Calculated properties

ThOSe [P4/nmm], N on O's site, in the growth that favours it most by r2SCAN with HSE06 band edges => defect formation enthalpy with the Fermi energy at midgap 0.17 eV
rutile hafnia [No. 136], Sc-for-Hf substitution (Sc$_\text{Hf}$), growth conditions most conducive to defect formation by r2SCAN with HSE06 band edges => defect formation enthalpy with the Fermi energy at midgap -0.40 eV
Lu$_2$Si$_2$O$_7$ (lutetium pyrosilicate) [No. 12], As-for-Si substitution (As$_\text{Si}$), growth conditions most conducive to defect formation by r2SCAN with HSE06 band edges => defect formation enthalpy with the Fermi energy at midgap 0.94 eV
CaSc$_2$TiO$_6$ [No. 146], Mg-for-Sc substitution (Mg$_\text{Sc}$), 3a site at x = 0, y = 0, z = 0.72, growth conditions giving the lowest defect formation energy by r2SCAN with HSE06 band edges (remark: further charges may be stable) => defect formation enthalpy with the Fermi energy at midgap -0.02 eV
AuAsO$_4$ [No. 15], Cr-for-As substitution (Cr$_\text{As}$), chemical potentials set by the host's decomposition products by r2SCAN with HSE06 band edges => defect formation enthalpy with the Fermi energy at midgap 0.82 eV
cubic perovskite BZO, Ba-on-Zr antisite (Ba$_\text{Zr}$), growth conditions most conducive to defect formation by r2SCAN with HSE06 band edges (remark: further charges may be stable) => defect formation enthalpy with the Fermi energy at midgap 2.53 eV
ZnInGaO$_4$ (indium gallium zinc oxide) [No. 160], Mg-for-In substitution (Mg$_\text{In}$), growth conditions most conducive to defect formation by r2SCAN with HSE06 band edges => defect formation enthalpy with the Fermi energy at midgap 1.26 eV
NaPO3NH3 [P63], N on O's site, in equilibrium with the phases into which the crystal would decompose by r2SCAN with HSE06 band edges => defect formation enthalpy with the Fermi energy at midgap 1.92 eV
Sr$_2$CaO$_3$ [No. 164], Ca self-interstitial (Ca$_\text{i}$), growth conditions most conducive to defect formation by r2SCAN with HSE06 band edges (remark: further charges may be stable) => defect formation enthalpy with the Fermi energy at midgap 1.99 eV
Ca$_4$Ta$_2$O$_9$ [No. 14], Ti-for-Ta substitution (Ti$_\text{Ta}$), 4e position (0.33, 0.51, 0.16), grown under conditions most conducive to this defect by r2SCAN with HSE06 band edges => defect formation enthalpy with the Fermi energy at midgap 0.00 eV
V$_2$WO$_8$ [No. 8], W-on-vanadium antisite (W$_\text{V}$), 2a site at x = 0.38, y = 0, z = 0.21, growth conditions giving the lowest defect formation energy by r2SCAN with HSE06 band edges (remark: further charges may be stable) => defect formation enthalpy with the Fermi energy at midgap -1.18 eV
LiBa$_2$ReN$_4$ [No. 11], Mo-for-Re substitution (Mo$_\text{Re}$), growth conditions most conducive to defect formation by r2SCAN with HSE06 band edges => defect formation enthalpy with the Fermi energy at midgap 0.99 eV
AuOF [No. 148], F-on-O antisite (F$_\text{O}$), chemical potentials set by the host's decomposition products by r2SCAN with HSE06 band edges => defect formation enthalpy with the Fermi energy at midgap 1.16 eV
KLi$_4$NbO$_5$ [No. 2], W-for-Nb substitution (W$_\text{Nb}$), growth conditions most conducive to defect formation by r2SCAN with HSE06 band edges => defect formation enthalpy with the Fermi energy at midgap -0.52 eV
rhombohedral double perovskite Ba$_2$BiSbO$_6$, La-for-Ba substitution (La$_\text{Ba}$), growth conditions most conducive to defect formation by r2SCAN with HSE06 band edges => defect formation enthalpy with the Fermi energy at midgap 0.79 eV
HgCd$_2$O$_3$ [No. 166], O vacancy (V$_\text{O}$), 3b lattice site, (x, y, z) = (0, 0, 0.5), host decomposition phases as chemical reservoirs by r2SCAN with HSE06 band edges (remark: further charges may be stable) => defect formation enthalpy with the Fermi energy at midgap 0.21 eV